Computed values

hydroxylated (0001) surface of wurtzite-type ZnO, bearing 5.6 bridging OH groups per square nanometre, reaction O-H* + In(acac)3 → O-In(acac)2* + Hacac (first ligand exchange), 1.08 nm² surface cell by RPBE//r2SCAN+rVV10 (remark: not checked against measurements; the polar slab has an unscreened field) => reaction energy from separated reactants to separated products 0.95 eV, reaction energy for the lowest-energy site found, between separated reactants and separated products 0.47 eV, reaction energy from separated reactants to adsorbed products, before desorption 1.50 eV, desorption energy of the gas-phase product -0.54 eV
surface reaction H2O_ads → OH_ads + H_ads on Ru(0001) with 2.9 × 10¹⁴ cm⁻² of preadsorbed PF3, surface cell area 1.02 nm² by rev-vdW-DF2 (remark: not checked against measurements) => reaction energy with each species adsorbed separately -0.37 eV
hydroxylated α-Al2O3(0001), with 15.3 bridging OH per nm², etch step *Al + *OH + HF(g) + H2O(g) → *Al-F + H2O(g) + H2O(g) (HF turning OH into H2O, with H2O as the proton's relay), 1.37 nm² cell by HSE06-D3(BJ)//r2SCAN+rVV10 (remark: not checked against measurements; a surface atom is also pulled from its site) => reaction energy from the separated reactants to the separated products 1.96 eV, reaction energy from the separated reactants to the adsorbed products, before desorption 0.11 eV
otherwise H-covered InN(0001)-2×2 with N adatoms, reaction SiH3* + H* → SiH4(g) (recombinative desorption) at an adatom and the nearest rest atom (N-SiH3 and In-H), 1.30 nm² cell by HSE06-D3(BJ)//r2SCAN+rVV10 (remark: not checked against measurements; a structure isn't fully relaxed; the reference surface relaxed to a lower form) => net reaction energy to the desorbed, separated products 3.48 eV, desorption energy of the gas-phase product 0.52 eV
the reaction hfac* → CHC(CF3)O* + CF3CO* on Rh(100), hfac: hexafluoroacetylacetonate by r2SCAN+rVV10//rev-vdW-DF2 (remark: not checked against measurements) => reaction energy with each species adsorbed separately -0.62 eV
bare InAs(111)B-(2×2), reaction Zn(CH3)2(g) → ZnCH3* + CH3* (dissociative adsorption) at two atoms of one trimer (bare As and bare As), 1.92 nm² surface cell by RPBE//r2SCAN+rVV10 (remark: not checked against measurements; other bonds change too) => overall reaction energy, from the separated reactants to the product 0.56 eV
elementary step SiH3CH3* → SiH2CH3* + H* on tetragonal MoSi2(112) (Si termination) with (CH3)3CN pre-adsorbed at 2.4 per nm², surface cell area 1.65 nm² by r2SCAN+rVV10//rev-vdW-DF2 (remark: not checked against measurements) => reaction energy with each species adsorbed separately -0.81 eV
hydroxylated tetragonal SrTiO3(001) with SrO termination, carrying 3.3 OH in Sr–Sr bridge sites and 3.3 lattice OH per square nanometre, etch step HCl(g) → Cl (on 2 Sr) + H (on 1 OH), with the surface's Sr-O parted (HCl splitting its H-Cl bond, starting over Sr and O), 1.21 nm² surface cell by r2SCAN+rVV10 (remark: not checked against measurements; the surface is metastable, as it has a lower form) => reaction energy ΔEr from the isolated reactants to the product -1.73 eV, energy change for the same dissociation on going from isolated reactants to the most stable product identified (whose bonding need not match the equation) -2.18 eV
HfNF2* → HfF2* + N* on the Hf/N-terminated HfN(100) surface by rev-vdW-DF2 (remark: this method puts whole depositions too far uphill) => reaction energy with each species adsorbed separately 2.26 eV
otherwise clean Si0.5Ge0.5(001)(2×1) of an unrelaxed epilayer lattice-locked to silicon, −2.0% biaxial strain, reaction SiCl3* → SiCl2* + Cl* (decomposition of an adsorbed fragment; the group's Cl moves to a surface Si atom that is two bonds from its site, and its Si atom bonds to a surface Ge atom that is two bonds from its site) at the two atoms of one dimer (Si-SiCl3 and Si-Cl), 2.36 nm² surface cell by RPBE//r2SCAN+rVV10 (remark: not checked against measurements; one random arrangement of the alloy) => reaction energy for forming the product at the most favourable site found -0.42 eV
reaction AlH(CH3)2* → AlH(CH3)* + CH3* on the Al/Ni termination of NiAl(110) precovered by Cl at 7.5 per nm², surface cell area 0.94 nm² by optB88-vdW//rev-vdW-DF2 (remark: this method puts whole depositions too far uphill; the layer rearranges into a higher form than its reference, and a lower one may exist) => reaction energy with each species adsorbed separately -0.38 eV
NH3* → NH2* + H* on acac-precovered Mo(110) (2.3 acac/nm²), 1.75 nm² cell, acac: acetylacetonate by rev-vdW-DF2 (remark: not checked against measurements; the layer rearranges into a lower form than its reference; the layer has a lower arrangement that the search missed) => reaction energy with each species adsorbed separately -0.68 eV
RuAl(110), Al/Ru-terminated: CO* → C* + O* by r2SCAN+rVV10//rev-vdW-DF2 (remark: not checked against measurements; the slab's lower magnetic state isn't used) => reaction energy with each species adsorbed separately -0.24 eV
H/Ge(001)-(2×1), H-covered everywhere but the reaction site, reaction SiH3* + H* → SiH2* + H2(g) (elimination from an adsorbed fragment; the group's H leaves with the other site's H) at neighbouring atoms of two dimers in one row (Ge-SiH3 and Ge-H), 2.56 nm² surface cell by HSE06-D3(BJ)//r2SCAN+rVV10 with a CCSD(T) cluster correction (remark: not checked against measurements) => net reaction energy to the desorbed, separated products 1.17 eV, ΔE_rxn (adsorbed products, before desorption) 1.10 eV, desorption energy of the gas-phase product 0.07 eV
decomposition of adsorbed CHNC to adsorbed CH and adsorbed CN on the Pt(111) surface by rev-vdW-DF2 (remark: not checked against measurements) => reaction energy with each species adsorbed separately -0.40 eV
the reaction SiH3CH3* → CH3* + SiH3* on Ni/Si-terminated NiSi(111) precovered with 1.3 iPr-amd per nm², 1.54 nm² cell, iPr-amd: N,N'-diisopropylacetamidinate by optB88-vdW//rev-vdW-DF2 (remark: not checked against measurements; an adsorbed state may be short-lived) => reaction energy with each species adsorbed separately -0.82 eV
AlN glass, reaction Al-N + CH3OH → Al-OCH3 + H-N of one molecule with one Al-N bond, typical-bond average, N = 3 by r2SCAN+rVV10 (remark: this method missed its lab check on reaction energies; a learned potential made the glass; the search is unsure in glasses with a metal; many such bonds gave no path; at some sites the attacked bond doesn't fully break) => product-state energy with the free molecule plus empty glass as the zero of energy (negative = more stable) 4.61 eV
(001)-(2×1) surface of Ge, clean away from the reaction site, reaction H* + Br* → HBr(g) (recombinative desorption) at neighbouring atoms of two dimers in one row (Ge-H and Sn-Br), 2.56 nm² surface cell by rev-vdW-DF2//r2SCAN+rVV10 (remark: not checked against measurements) => net reaction energy to the desorbed, separated products 1.51 eV
the reaction C2* → 2 C* on Al/Co-terminated CoAl(110) precovered with 3.3 I per nm², 0.91 nm² cell by RPBE//rev-vdW-DF2 (remark: not checked against measurements) => reaction energy with each species adsorbed separately 0.08 eV
reaction Ti(CH3CH(CH3)O)2* → Ti(CH3CH(CH3)O)* + CH3CH(CH3)O* on Si/Ti-terminated Ti5Si3(0001) by r2SCAN+rVV10//rev-vdW-DF2 (remark: this method puts whole depositions too far uphill; run without spin, with rev-vdW-DF2's change with spin added; the program warned about an electronic state) => reaction energy with each species adsorbed separately -0.55 eV
reaction Al(hfac)Cl2* → AlCl2* + hfac* on Al/Cu-terminated η2-CuAl(001) (axes b < c < a), hfac: hexafluoroacetylacetonate by RPBE//rev-vdW-DF2 (remark: this method puts whole depositions too far uphill) => reaction energy with each species adsorbed separately 0.53 eV
clean (0001) surface of Co, reaction NMe2* + H* → HNMe2 (ligand's removal by adsorbed hydrogen; following HNMe2 → NMe2* + H*), 0.84 nm² surface cell by RPBE//r2SCAN+rVV10 (remark: not checked against measurements) => net reaction energy to the desorbed, separated products -0.13 eV, ΔE_rxn (adsorbed products, before desorption) -0.35 eV, desorption energy of the gas-phase product 0.23 eV
La2Si2O7 glass, reaction La-O + CH3OH → La-OCH3 + H-O of one molecule with one La-O bond, at one representative 2.51 Å La–O bond, attacked La coordinated by 7 O, leaving O by 1 Si and 2 La at 97° and 136° to that bond by PBE0-D3(BJ) on r2SCAN+rVV10 geometries (remark: the same calculation in r2SCAN+rVV10 missed its lab check on reaction energies; a learned potential made the glass; other bonds change too; the search is unsure in glasses with a metal; the molecule falls apart with no barrier) => product-state energy with the free molecule plus empty glass as the zero of energy (negative = more stable) 1.05 eV
(2×1)-reconstructed Si(100) surface with each dimer atom capped by a single F, etch step (*Si)2(*SiF)SiF → the surface without it + SiF2(g) (SiF2 leaving, with its neighbour's F; doped with P; P in place of a subsurface Si, two bonds from the site), 1.18 nm² surface cell by RPBE//r2SCAN+rVV10 (remark: not checked against measurements; a state is metallic, and so sensitive to the k-mesh; for the first to leave a perfect terrace; for very heavy doping, and the dopant's effect is uncertain by about 0.1 eV) => ΔE to the adsorbed products, before desorption 3.27 eV
decomposition of adsorbed CHCCHCHC to adsorbed CHCHC and adsorbed CHC on the Ir(100) surface by r2SCAN+rVV10//rev-vdW-DF2 (remark: not checked against measurements) => reaction energy with each species adsorbed separately 0.28 eV
dissociation of adsorbed SiCl3CH3 into adsorbed CH3 and SiCl3 on Si/Ti-terminated C54-TiSi2(131) (axis setting a < b < c) by RPBE//rev-vdW-DF2 (remark: not checked against measurements) => reaction energy with each species adsorbed separately -0.62 eV
the reaction Mo(NH3)P(PF3)* → MoP(PF3)* + NH3* on Mo/N-terminated β-Mo2N(001) by RPBE//rev-vdW-DF2 (remark: this method puts whole depositions too far uphill; the program warned about an electronic state) => reaction energy with each species adsorbed separately 0.16 eV
hydrogenated amorphous silicon, with 10% H (modelled as H12Si108), reaction Si-H + HCl → Si-Cl + H2 of one molecule with one Si-H bond, lowest found in a search over such bonds by PBE0-D3(BJ) on r2SCAN+rVV10 geometries (remark: the same calculation in r2SCAN+rVV10 missed its lab check on reaction energies; a learned potential made the glass; some cells of the glass have a lower form) => reaction energy (relative to the gas-phase molecule and pristine glass, by-product in the gas phase, negative if exothermic) -0.90 eV
the reaction SiHCH3* → CH3* + SiH* on Si-terminated HfSi(210) (axes b < c < a) by r2SCAN+rVV10//rev-vdW-DF2 (remark: not checked against measurements) => reaction energy with each species adsorbed separately 0.90 eV
Zn2SiO4 glass, reaction Si-O + H2 → Si-H + H-O of one molecule with one Si-O bond, single reaction site chosen for low E_product, 1.65 Å bond, first shell of attacked Si: 4 O, of leaving O: 1 Si and 2 Zn, θ at O = 91° and 111° relative to the bond by r2SCAN+rVV10 (remark: this method missed its lab check on reaction energies; a learned potential made the glass; other bonds change too; the search is unsure in glasses with a metal; reducing the cations instead may be far more favourable) => product-state energy with the free molecule plus empty glass as the zero of energy (negative = more stable) 0.22 eV
otherwise clean GaP(110), reaction CH3* + H* → CH4(g) (recombinative desorption) at two top atoms that face each other across a trough (Ga-CH3 and P-H), 1.25 nm² cell by rev-vdW-DF2//r2SCAN+rVV10 (remark: not checked against measurements) => E(separated products) − E(initial state) -0.31 eV, reaction energy with the products still adsorbed -0.47 eV, E_des of the gas-phase product 0.16 eV
decomposition of surface-bound CH2CHN(CH2)CH2 to surface-bound CH2CHNCH2 and CH2 on aluminum-terminated Ni2Al3(10-11) by optB88-vdW//rev-vdW-DF2 (remark: not checked against measurements) => reaction energy with each species adsorbed separately -0.99 eV